First-principles data

MgLaNi2Ga2(11-20) slab (P-3m1), 8.4 Å film by r2SCAN => work function φ 3.83 eV
PdIn4(101) slab (P4/nbm), 6.4 Å film by LDA => work function φ 4.37 eV
PtAuAg2(11-20) slab (P-6m2), 4.2 Å film by MS-PBEl => work function φ 4.65 eV
ScTiO(110) slab (P4/nmm), 6.6 Å film by r2SCAN => work function φ 3.17 eV
Nb8W(110) slab (I4/mmm), 20.8 Å film by HSE06 => work function φ 4.67 eV
Ba2CuO3(100) slab (Immm), 7.5 Å film by HSE06 => work function φ 2.02 eV
TiIrAu(100) slab (C2/m), 13.1 Å film by GAM => work function φ 4.62 eV
γ-BeCu(110) slab, 9.4 Å film by r2SCAN+D4 => work function φ 5.19 eV
Mg2ZnSi (Amm2), (010) surface, 11.7 Å film by BLYP => work function φ 3.60 eV
BaAgCuSb2, (100)-oriented slab, about 7 Å thick (on the ordered crystal's own axes), with Li for the outermost Cu by r2SCAN => work function φ 3.80 eV
Sc5Ru4Au(110) slab (P4/mmm), 9.1 Å film by r2SCAN+SOC => work function φ 4.03 eV
V2ZnN(11-20) slab (R-3m), 8.6 Å film by HSE06 => work function φ 3.69 eV
Nb3W4Mo(110) slab (P4mm), 6.7 Å film by HSE06 => work function φ 4.72 eV
Sr4Ca3(110) slab (I4/mmm), 9.7 Å film by r2SCAN => work function φ 2.65 eV
CaLaPdAu (F-43m), (110) surface, 7.6 Å film by rMS-RPBEl => work function φ 2.68 eV
CoCuSnBi(11-20) slab (P3m1), 8.1 Å film by HSE06 => work function φ 4.49 eV
CoAuIn(11-20) slab (P3m1), 4.4 Å film by r2SCAN (remark: doubtful) => work function φ 4.40 eV
Ta2NbAsP2, (010) film, about 15 Å thick ({10-10} on the underlying hexagonal axes), with Mo for the outermost Ta by r2SCAN => work function φ 4.43 eV
Pt2ZnGe2(11-20) slab (P-3m1), 8.6 Å film by r2SCAN+SOC => work function φ 4.56 eV
BaAuGe(11-20) slab (P-6m2), 4.4 Å film by HSE06 => work function φ 3.37 eV
Ru3Ir2NiAl2(110) slab (P4/mmm), 5.8 Å film by r2SCAN => work function φ 5.00 eV
YZr2Ga (Cmcm), (110) surface, 12.5 Å film by LDA => work function φ 3.39 eV
Mg5Sc3(100) slab (I4/mmm), 12.6 Å film by HSE06 => work function φ 3.75 eV
CuNb2Se6, Sb substituting for Se (site 2 of 3) in a sheet, 1 in 18 by BLYP (remark: doubtful) => work function φ 5.00 eV